Relaxed structures from a DFT study of the Se vacancy at the Zn core of the 30° Shockley partial in ZnSe (F-43m)

They can include metastable forms and reference structures, such as a clean host or a free molecule. Learned potentials proposed many of the starting structures, and made any amorphous part.

The defect in the perfect supercell (Se287Zn288), relaxed in r2SCAN:
575
Lattice="20.8208 -19.63 0 20.8208 19.63 0 0 0 16.0279" pbc="T T T"
Se 20.816 -17.178 0.004
Zn 23.128 -16.358 0.003
Se 16.2 -13.899 0.004
Se 23.138 -13.902 0.001
Zn 18.512 -13.083 0.002
Zn 25.45 -13.08 0
Se 11.571 -10.628 0.004
Se 18.516 -10.628 0.001
Zn 13.885 -9.811 0.003
Zn 20.829 -9.811 0
Zn 27.774 -9.799 0.001
Se 13.885 -7.357 0.003
Zn 9.254 -6.541 0.005
Zn 16.2 -6.54 0.001
Zn 30.093 -6.462 0.014
Se 9.251 -4.087 0.004
Se 16.201 -4.086 0
Zn 4.612 -3.272 0.005
Zn 11.566 -3.271 0.002
Se 4.619 -0.818 0.004
Se 11.567 -0.817 0.001
Se 39.311 -0.82 0.009
Zn 6.933 -0.001 0.002
Zn 13.881 -0.001 -0.001
Zn 41.621 -0.004 0.006
Se 6.938 2.454 0.001
Se 13.882 2.454 -0.001
Se 20.825 2.456 -0.002
Se 34.708 2.471 0.008
Zn 9.251 3.27 0
Zn 30.087 3.272 0.003
Zn 37.021 3.276 0.004
Se 9.255 5.726 -0.001
Se 16.196 5.727 -0.001
Se 23.137 5.728 0.002
Se 30.08 5.726 0.003
Zn 18.51 6.546 0.002
Zn 25.452 6.545 0.002
Zn 32.393 6.547 0.005
Se 18.507 9 0.006
Se 25.449 8.999 0.006
Zn 13.89 9.798 0.015
Zn 20.822 9.82 0.007
Zn 27.763 9.817 0.005
Se 13.909 12.268 0.049
Se 20.816 12.272 0.012
Se 27.76 12.271 0.006
Zn 16.228 13.142 0.015
Zn 23.129 13.09 0.008
Se 23.116 15.543 0.005
Zn 18.436 16.356 -0.001
Se 33.554 -4.069 1.919
Zn 29.057 -3.285 1.892
Zn 19.663 -16.357 2.008
Se 19.669 -13.901 2.006
Se 26.606 -13.903 2.003
Zn 15.042 -13.084 2.007
Zn 21.981 -13.082 2.005
Se 15.043 -10.628 2.006
Se 21.988 -10.627 2.002
Se 28.924 -10.631 2.001
Zn 10.413 -9.812 2.008
Zn 17.357 -9.811 2.004
Zn 24.301 -9.807 2.001
Zn 31.234 -9.808 2.002
Se 10.412 -7.357 2.009
Se 17.36 -7.356 2.003
Se 24.313 -7.352 1.996
Se 31.242 -7.357 1.993
Zn 12.726 -6.541 2.006
Zn 19.674 -6.539 2.001
Zn 26.626 -6.527 1.99
Zn 33.538 -6.489 2.036
Se 5.774 -4.087 2.009
Se 12.725 -4.086 2.006
Se 19.679 -4.085 2
Se 26.696 -4.077 1.965
Zn 8.09 -3.272 2.007
Zn 15.041 -3.271 2.003
Zn 21.995 -3.269 1.997
Zn 35.869 -3.299 2.027
Se 1.147 -0.817 2.008
Se 8.093 -0.817 2.006
Se 15.04 -0.816 2.003
Se 21.987 -0.815 1.998
Se 28.95 -0.829 1.975
Se 35.854 -0.825 1.998
Zn 3.46 -0.001 2.007
Zn 10.407 -0.001 2.004
Zn 17.354 0.001 2.001
Zn 24.302 0.002 1.994
Zn 31.277 -0.042 1.952
Zn 38.154 -0.002 2.011
Se 31.247 2.428 1.99
Se 3.467 2.454 2.006
Se 10.409 2.454 2.003
Se 17.353 2.456 2.002
Se 24.297 2.456 2
Se 38.173 2.456 2.01
Zn 5.78 3.272 2.004
Zn 12.723 3.27 2.002
Zn 19.668 3.274 2.002
Zn 26.613 3.272 1.999
Zn 33.548 3.276 2.009
Se 12.725 5.726 2.001
Se 19.666 5.729 2.006
Se 26.608 5.727 2.005
Se 33.548 5.731 2.008
Zn 8.097 6.544 2.002
Zn 15.04 6.538 2.006
Zn 21.98 6.547 2.006
Zn 28.923 6.544 2.006
Se 15.044 8.994 2.014
Se 21.977 9 2.011
Se 28.92 8.999 2.009
Zn 17.357 9.823 2.01
Zn 24.291 9.819 2.01
Se 17.349 12.273 2.018
Se 24.287 12.272 2.013
Zn 19.661 13.097 2.017
Zn 26.601 13.089 2.01
Se 19.635 15.547 2.002
Zn 21.952 16.358 2.008
Zn 32.417 -3.273 3.934
Zn 20.816 -19.628 4.013
Se 20.821 -17.173 4.012
Zn 23.133 -16.357 4.01
Se 16.199 -13.899 4.011
Se 23.137 -13.902 4.008
Zn 18.512 -13.082 4.009
Zn 25.449 -13.085 4.007
Se 11.571 -10.629 4.011
Se 18.515 -10.627 4.008
Se 25.453 -10.631 4.005
Zn 13.885 -9.812 4.01
Zn 20.829 -9.81 4.005
Zn 27.765 -9.811 4.003
Se 13.886 -7.357 4.009
Se 20.835 -7.355 4.003
Se 27.772 -7.359 3.998
Zn 9.252 -6.541 4.012
Zn 16.2 -6.54 4.007
Zn 23.149 -6.537 3.997
Zn 30.085 -6.539 3.992
Se 9.248 -4.087 4.012
Se 16.202 -4.086 4.006
Se 23.173 -4.083 3.99
Se 30.102 -4.09 3.971
Se 37.022 -4.086 4.042
Zn 4.614 -3.272 4.013
Zn 11.564 -3.272 4.01
Zn 18.517 -3.27 4.003
Zn 25.5 -3.273 3.964
Se 4.62 -0.817 4.011
Se 11.566 -0.817 4.008
Se 18.514 -0.815 4.004
Se 25.468 -0.82 3.991
Se 32.403 -0.82 3.992
Se 39.326 -0.813 4.015
Zn 6.934 -0.001 4.009
Zn 13.881 -0.001 4.006
Zn 20.828 0.003 4.002
Zn 27.787 -0.012 3.977
Zn 34.717 -0.002 3.995
Se 27.774 2.445 3.996
Se 6.938 2.454 4.008
Se 13.881 2.454 4.005
Se 20.825 2.457 4.006
Se 34.707 2.455 4.01
Zn 9.251 3.27 4.007
Zn 16.196 3.271 4.007
Zn 23.14 3.274 4.004
Zn 30.09 3.258 3.989
Zn 37.018 3.276 4.01
Se 9.254 5.725 4.005
Se 16.196 5.726 4.01
Se 23.136 5.728 4.01
Se 30.082 5.717 4.005
Zn 11.567 6.542 4.005
Zn 18.51 6.547 4.01
Zn 25.451 6.546 4.008
Zn 32.392 6.546 4.01
Se 11.57 8.997 4.003
Se 18.507 9.001 4.016
Se 25.447 9 4.014
Zn 13.88 9.82 4.011
Zn 20.821 9.821 4.015
Zn 27.762 9.818 4.012
Se 13.886 12.271 4.011
Se 20.816 12.275 4.021
Se 27.758 12.272 4.014
Zn 16.199 13.097 4.024
Zn 23.13 13.092 4.017
Se 23.118 15.545 4.014
Zn 18.51 16.363 4.023
Zn 19.664 -16.356 6.015
Se 19.667 -13.901 6.013
Se 26.605 -13.905 6.01
Zn 15.042 -13.083 6.013
Zn 21.979 -13.085 6.011
Se 15.043 -10.628 6.013
Se 21.982 -10.63 6.01
Se 28.92 -10.634 6.006
Zn 10.413 -9.812 6.014
Zn 17.357 -9.811 6.011
Zn 24.294 -9.813 6.007
Se 10.412 -7.358 6.015
Se 17.36 -7.357 6.01
Se 24.298 -7.359 6.004
Se 31.238 -7.363 5.999
Zn 12.727 -6.541 6.013
Zn 19.674 -6.54 6.007
Zn 26.61 -6.542 5.997
Zn 33.55 -6.537 6.009
Se 5.768 -4.087 6.021
Se 12.726 -4.087 6.012
Se 19.683 -4.085 6.003
Se 26.623 -4.089 5.991
Se 33.55 -4.086 5.978
Zn 8.085 -3.272 6.016
Zn 15.042 -3.271 6.01
Zn 22.002 -3.271 5.993
Zn 28.936 -3.271 5.97
Zn 35.862 -3.263 6.037
Se 1.151 -0.816 6.019
Se 8.091 -0.818 6.014
Se 15.04 -0.816 6.01
Se 21.991 -0.817 6.002
Se 28.931 -0.819 5.994
Se 35.859 -0.812 6.016
Zn 3.464 0 6.016
Zn 10.406 -0.002 6.012
Zn 17.355 0.001 6.008
Zn 24.307 -0.003 5.995
Zn 31.245 -0.002 5.989
Zn 38.173 0.002 6.019
Se 3.468 2.454 6.014
Se 10.409 2.453 6.01
Se 17.354 2.456 6.01
Se 24.3 2.452 6.004
Se 31.239 2.452 6.004
Se 38.173 2.457 6.016
Zn 5.781 3.27 6.012
Zn 12.723 3.269 6.009
Zn 19.668 3.276 6.01
Zn 26.616 3.267 5.999
Zn 33.552 3.273 6.01
Se 12.725 5.724 6.008
Se 19.665 5.73 6.015
Se 26.61 5.722 6.009
Se 33.549 5.728 6.013
Zn 8.097 6.541 6.008
Zn 15.038 6.545 6.012
Zn 21.98 6.548 6.014
Zn 28.924 6.541 6.006
Se 15.038 8.999 6.014
Se 21.975 9.003 6.021
Se 28.921 8.996 6.013
Zn 10.411 9.814 6.004
Zn 17.352 9.821 6.021
Zn 24.29 9.82 6.018
Se 17.347 12.273 6.031
Se 24.284 12.274 6.023
Zn 19.661 13.093 6.027
Zn 26.599 13.09 6.018
Se 19.656 15.545 6.035
Zn 21.97 16.36 6.026
Se 20.818 -17.175 8.019
Zn 23.131 -16.36 8.018
Se 16.197 -13.901 8.018
Se 23.134 -13.905 8.015
Zn 18.51 -13.085 8.017
Zn 25.447 -13.088 8.013
Se 11.572 -10.63 8.018
Se 18.512 -10.63 8.016
Se 25.449 -10.634 8.011
Zn 13.886 -9.812 8.017
Zn 20.825 -9.813 8.014
Zn 27.761 -9.818 8.007
Se 13.886 -7.357 8.016
Se 20.829 -7.359 8.012
Se 27.762 -7.363 8.004
Zn 9.253 -6.542 8.018
Zn 16.201 -6.541 8.014
Zn 23.143 -6.542 8.008
Zn 30.068 -6.542 7.986
Se 9.25 -4.087 8.018
Se 16.205 -4.086 8.012
Se 23.148 -4.088 8.005
Se 30.08 -4.089 7.992
Zn 4.604 -3.273 8.028
Zn 11.565 -3.271 8.015
Zn 18.521 -3.271 8.008
Zn 25.46 -3.27 7.993
Zn 32.392 -3.267 7.968
Se 4.617 -0.819 8.022
Se 11.566 -0.817 8.015
Se 18.516 -0.816 8.01
Se 25.459 -0.818 8.004
Se 32.393 -0.816 8.007
Se 39.322 -0.816 8.025
Zn 6.931 -0.003 8.018
Zn 13.881 0 8.013
Zn 20.831 0 8.007
Zn 27.772 -0.001 7.996
Zn 34.71 0.003 8.019
Zn 41.634 0 8.022
Se 6.936 2.452 8.016
Se 13.882 2.455 8.013
Se 20.827 2.454 8.011
Se 27.768 2.453 8.007
Se 34.704 2.457 8.018
Zn 9.25 3.268 8.014
Zn 16.196 3.273 8.013
Zn 23.142 3.271 8.008
Zn 30.08 3.276 8.003
Zn 37.019 3.274 8.019
Se 9.253 5.723 8.012
Se 16.195 5.729 8.016
Se 23.138 5.726 8.014
Se 30.079 5.728 8.013
Zn 11.567 6.537 8.01
Zn 25.453 6.543 8.012
Zn 32.394 6.546 8.016
Zn 18.509 6.551 8.019
Se 11.569 8.992 8.007
Se 18.503 9.006 8.029
Se 25.449 8.997 8.018
Zn 13.88 9.818 8.014
Zn 20.819 9.823 8.025
Zn 27.764 9.815 8.017
Se 13.88 12.274 8.021
Se 20.81 12.277 8.036
Se 27.76 12.27 8.02
Zn 16.197 13.099 8.034
Zn 23.125 13.092 8.028
Se 23.106 15.545 8.043
Zn 18.498 16.359 8.043
Se 37 -4.081 8.056
Zn 19.661 -16.359 10.024
Se 19.665 -13.904 10.021
Se 26.601 -13.909 10.018
Zn 15.042 -13.084 10.023
Zn 21.978 -13.087 10.019
Se 15.042 -10.629 10.021
Se 21.982 -10.632 10.018
Se 28.915 -10.639 10.013
Zn 10.414 -9.812 10.021
Zn 17.356 -9.812 10.02
Zn 24.294 -9.815 10.015
Se 10.413 -7.358 10.021
Se 17.359 -7.358 10.018
Se 24.299 -7.361 10.014
Se 31.221 -7.377 9.991
Zn 33.515 -6.557 10.006
Zn 12.727 -6.541 10.019
Zn 19.673 -6.541 10.017
Zn 26.61 -6.545 10.009
Se 5.774 -4.089 10.026
Se 12.727 -4.086 10.018
Se 19.678 -4.087 10.015
Se 26.61 -4.091 10.007
Se 33.559 -4.098 9.996
Zn 8.09 -3.272 10.022
Zn 15.043 -3.271 10.016
Zn 21.993 -3.271 10.013
Zn 28.911 -3.267 9.986
Se 1.138 -0.821 10.03
Se 8.092 -0.818 10.021
Se 15.041 -0.816 10.016
Se 21.987 -0.817 10.012
Se 28.927 -0.817 10.008
Se 35.853 -0.816 10.027
Zn 3.454 -0.006 10.025
Zn 10.407 -0.002 10.019
Zn 17.356 0 10.014
Zn 24.301 0 10.009
Zn 31.232 0.025 9.997
Zn 38.165 0.002 10.029
Se 3.462 2.449 10.022
Se 10.409 2.453 10.018
Se 17.354 2.455 10.016
Se 24.298 2.454 10.013
Se 31.235 2.468 10.014
Se 38.169 2.456 10.025
Zn 5.776 3.266 10.02
Zn 12.723 3.27 10.017
Zn 19.669 3.273 10.015
Zn 26.612 3.272 10.012
Zn 33.555 3.275 10.022
Se 12.724 5.726 10.016
Se 19.667 5.727 10.019
Se 26.609 5.726 10.017
Se 33.549 5.729 10.021
Zn 8.093 6.536 10.015
Zn 15.038 6.544 10.019
Zn 21.982 6.545 10.018
Zn 28.923 6.544 10.018
Se 15.037 9.002 10.019
Se 21.978 8.999 10.024
Se 28.921 8.999 10.021
Zn 10.407 9.794 10.007
Zn 17.35 9.833 10.034
Zn 24.293 9.816 10.022
Se 24.288 12.27 10.027
Zn 19.649 13.103 10.037
Zn 26.602 13.087 10.024
Zn 21.921 16.354 10.048
Zn 35.898 -3.271 10.096
Se 17.332 12.288 10.051
Se 19.592 15.552 10.084
Zn 32.219 -3.116 11.711
Se 20.81 -17.186 12.028
Zn 23.122 -16.365 12.025
Se 16.197 -13.903 12.026
Se 23.133 -13.908 12.023
Zn 18.51 -13.086 12.026
Zn 25.445 -13.089 12.021
Se 11.571 -10.628 12.024
Se 18.514 -10.631 12.024
Se 25.451 -10.633 12.019
Zn 13.885 -9.811 12.024
Zn 20.827 -9.813 12.022
Zn 27.762 -9.816 12.015
Se 13.886 -7.357 12.023
Se 20.832 -7.358 12.02
Se 27.771 -7.359 12.017
Zn 30.085 -6.559 11.983
Zn 9.254 -6.542 12.025
Zn 16.2 -6.541 12.022
Zn 23.145 -6.54 12.02
Se 9.252 -4.087 12.025
Se 16.202 -4.086 12.02
Se 23.155 -4.086 12.018
Se 30.064 -4.099 12.018
Zn 4.61 -3.274 12.028
Zn 11.567 -3.271 12.022
Zn 18.517 -3.27 12.018
Zn 25.471 -3.266 12.023
Se 4.617 -0.819 12.027
Se 11.567 -0.817 12.021
Se 18.514 -0.816 12.018
Se 25.458 -0.815 12.015
Se 32.398 -0.766 12.028
Se 39.294 -0.83 12.039
Zn 6.932 -0.002 12.024
Zn 13.882 -0.001 12.02
Zn 20.828 0.001 12.016
Zn 27.772 0.001 12.019
Zn 41.61 -0.014 12.033
Se 6.936 2.453 12.023
Se 13.882 2.454 12.02
Se 20.826 2.455 12.018
Se 27.767 2.454 12.017
Se 34.703 2.456 12.028
Zn 9.25 3.269 12.021
Zn 16.196 3.272 12.019
Zn 23.14 3.273 12.018
Zn 30.08 3.274 12.025
Zn 37.017 3.272 12.033
Se 9.253 5.725 12.02
Se 16.196 5.728 12.021
Se 23.138 5.727 12.022
Se 30.079 5.728 12.023
Zn 11.567 6.538 12.02
Zn 18.511 6.546 12.023
Zn 25.452 6.545 12.022
Zn 32.392 6.548 12.025
Se 11.568 8.998 12.018
Se 18.507 9 12.029
Se 25.45 8.998 12.026
Zn 13.883 9.805 12.019
Zn 20.822 9.82 12.028
Zn 27.764 9.816 12.025
Se 13.886 12.284 12.01
Se 20.814 12.271 12.033
Se 27.761 12.27 12.027
Zn 23.128 13.087 12.031
Se 23.114 15.54 12.034
Zn 34.754 0.003 12.06
Zn 16.204 13.168 12.05
Zn 18.35 16.344 12.093
Se 36.814 -4.047 12.209
Zn 19.646 -16.372 14.03
Se 19.663 -13.912 14.028
Se 26.605 -13.903 14.025
Zn 15.042 -13.082 14.029
Zn 21.975 -13.09 14.026
Se 15.043 -10.628 14.028
Se 21.985 -10.633 14.025
Se 28.92 -10.63 14.021
Zn 10.413 -9.812 14.029
Zn 17.357 -9.811 14.027
Zn 24.297 -9.812 14.024
Se 10.412 -7.358 14.029
Se 17.359 -7.357 14.025
Se 24.308 -7.357 14.021
Se 31.221 -7.348 14.018
Zn 12.727 -6.541 14.027
Zn 19.673 -6.54 14.024
Zn 26.62 -6.533 14.027
Se 5.775 -4.089 14.03
Se 12.726 -4.087 14.026
Se 19.678 -4.085 14.022
Se 26.647 -4.082 14.02
Zn 8.09 -3.272 14.028
Zn 15.042 -3.271 14.024
Zn 21.993 -3.269 14.022
Se 35.813 -0.897 14.047
Se 1.141 -0.82 14.032
Se 8.093 -0.818 14.027
Se 15.04 -0.816 14.023
Se 21.986 -0.815 14.02
Se 28.931 -0.817 14.017
Zn 3.455 -0.003 14.029
Zn 10.407 -0.002 14.025
Zn 17.355 0.001 14.022
Zn 24.3 0.002 14.021
Zn 38.11 -0.043 14.041
Se 38.157 2.428 14.032
Se 3.465 2.452 14.028
Se 10.41 2.454 14.024
Se 17.354 2.455 14.022
Se 24.297 2.456 14.021
Se 31.24 2.455 14.024
Zn 5.778 3.27 14.026
Zn 12.724 3.269 14.023
Zn 19.669 3.273 14.022
Zn 26.611 3.273 14.023
Zn 33.553 3.278 14.034
Se 12.725 5.725 14.023
Se 19.666 5.728 14.026
Se 26.609 5.727 14.026
Se 33.548 5.733 14.028
Zn 8.097 6.541 14.023
Zn 15.039 6.543 14.024
Zn 21.981 6.546 14.026
Zn 28.923 6.545 14.028
Se 15.037 9.001 14.027
Se 21.978 8.999 14.031
Se 28.921 8.999 14.029
Zn 10.409 9.803 14.022
Zn 17.354 9.824 14.031
Zn 24.292 9.817 14.03
Se 17.343 12.274 14.036
Se 24.288 12.27 14.033
Zn 19.656 13.091 14.037
Zn 26.602 13.088 14.03
Se 19.625 15.54 14.038
Zn 21.942 16.356 14.032
Zn 33.565 -6.871 14.058
Zn 28.968 -3.272 14.087
Zn 31.244 0.002 14.083
Zn 35.154 -3.394 14.254
Zn 32.947 -3.395 15.522
Se 30.336 -4.047 15.94
Se 25.462 -10.624 16.026
Se 20.834 -7.356 16.026
Se 27.797 -7.342 16.019
Zn 23.148 -6.537 16.024
Se 23.16 -4.084 16.022
Se 36.939 -4.068 16
Zn 18.517 -3.269 16.026
Zn 25.478 -3.271 16.024
Se 32.432 -0.899 15.996
Se 18.513 -0.815 16.025
Se 25.461 -0.816 16.02
Zn 20.828 0.002 16.024
Zn 27.776 0.002 16.02
Zn 34.692 0.023 16.01
Se 27.77 2.456 16.024
Zn 16.196 3.272 16.026
Zn 23.14 3.274 16.026
Zn 11.568 6.541 16.026
Se 11.571 9 16.025
